gas-phase formation of Al(NH2NH)(CH3)2 and CH4 from Al(CH3)3 and N2H4 by protonolysis by ωB97M-V//ωB97X-D3(BJ) (remark: this method missed its lab check on activation energies) → activation enthalpy ΔH‡ at 298 K for the singlet pathway from isolated reactants 16.5 kJ mol⁻¹
monatomic oxygen adsorbed on the (0001) facet of Ru after adsorption of ethyl-Cp groups to an areal density of 1.9 nm⁻², surface cell area 1.59 nm² by r2SCAN+rVV10//rev-vdW-DF2 (remark: the same calculation in rev-vdW-DF2 missed its lab check on clean surfaces) → formation energy (reference species: H2O(g), H2(g)) -0.61 eV
a-TiO2 slab with 4.1 surface OH per nm², reaction [C4H9O3P]H* + Ru(EtCp)2 → [C4H9O3P]Ru(EtCp)* + EtCpH (Ru(EtCp)2 = bis(ethylcyclopentadienyl)ruthenium) at a full inhibitor layer of butylphosphonic acid (bound by BuPO3H2 + OH* → PC4H10O3* + H2O; 3.4 per nm²), 1.46 nm² supercell by r2SCAN+rVV10 (remark: not checked against measurements; one patch of a glass that a learned potential made) → ETS relative to the separated reactants 1.88 eV, transition-state energy relative to the adsorbed state 2.77 eV, final-state energy with products adsorbed, relative to reactants at infinite separation 0.41 eV, overall reaction energy, separated reactants to separated products 1.75 eV
gaseous CrO3, name: chromium trioxide by binary-encounter-Bethe (BEB) theory on Hartree-Fock orbitals with an ωB97M-V threshold (remark: not checked against measurements; its ionization threshold is unsure; Hartree-Fock's electronic state may differ from DFT's) → electron-impact total ionization cross section (TICS) at 200 eV 5.91 Å², electron-impact total ionization cross section (TICS) at 500 eV 3.86 Å², electron-impact total ionization cross section (TICS) at 1000 eV 2.45 Å²
gas-phase dissociative electron attachment e⁻ + SiH2Ph → SiHPh + H⁻ by PBE0-D3(BJ)//ωB97X-D3(BJ) (remark: not checked against measurements) → thermochemical threshold at 0 K 2.29 eV
gas-phase dissociative electron attachment e⁻ + InMe2(OCH2CF3) → InMe(OCH2CF3) + CH3⁻ by r2SCAN-D4//ωB97X-D3(BJ) (remark: not checked against measurements) → thermochemical threshold at 0 K 2.53 eV
one HF molecule on free-standing monolayer 1H-MoS2 with one S vacancy in the upper face, in its physisorption well on the upper side by HSE06-D3(BJ) on r2SCAN+rVV10 geometries → calculated electronic bandgap at the Gamma point (periodic sheet, 80 atoms) 1.72 eV
amorphous InGaZnO4 cooled from the melt at 270 K/ps, In atom (bonded to 5 O at 2.08 to 2.18 Å), quenched sample no. 4, free of defects by r2SCAN with semicore states (remark: such values missed their lab check, which had only other elements; a learned potential made the glass) → C_Q (e²qQ/h) of ¹¹⁵In 260 MHz
a-SiO2 slab with 4.1 surface OH per nm², MoCl5 adsorbed on a full inhibitor layer of tris(dimethylamino)(methyl)silane (bound by SiMe(NMe2)3 + H* → SiC5H15N2* + C2H7N; 1.4 per nm²), surface cell area 1.45 nm², p = 10 Pa by transition-state theory on HSE06-D3(BJ)//r2SCAN+rVV10 (remark: not checked against measurements; its electronic state is in doubt; one patch of a glass that a learned potential made; the adsorbed precursor is ionized, so this holds only at about one per cell; the slab has a lower form; with estimated vibrations) → base-10 logarithm of the equilibrium fractional coverage of the intact adsorbate at 400 °C, without reactions -8.1
amorphous Al2O3 with 7.2 OH per nm², reaction Mo(cht)(CO)3 → Mo(cht)(CO)2* + CO (Mo(cht)(CO)3 = tricarbonyl(cycloheptatriene)molybdenum), 1.11 nm² cell, gas at 10 Pa by transition-state theory on ωB97M-V//r2SCAN+rVV10 (remark: r2SCAN+rVV10 missed its lab check on sticking probabilities; one patch of a glass that a learned potential made; the slab has a lower form) → Arrhenius activation energy for reaction from the adsorbed state (250 °C) 1.33 eV, log10 k_fwd (k_fwd in s⁻¹, adsorbed reactant) at 250 °C 0.0, log10 of the backward rate constant (s⁻¹) at 250 °C 4.4, log10 of the reactive uptake coefficient at 250 °C -8.8
HF on Al/Ni-terminated NiAl(110) by r2SCAN+rVV10//rev-vdW-DF2 (remark: the same calculation in rev-vdW-DF2 missed its lab check) → energy of adsorption (negative = exothermic) -0.27 eV
4H polytype of SiC (P6₃mc) with nitrogen substituted for 6.25% of its silicon atoms (3.0×10²¹ dopants per cm³), ordered neutral k-site dopants, 4 C neighbors, undoped-host lattice (r2SCAN), site sym. m, w/o SOC by TASK on r2SCAN geometries (remark: not checked against measurements; another form is close in energy, and other methods may prefer it; one dopant per cell can't show mixed charge states) → no. of free carriers per dopant (host conduction or valence band) 0.00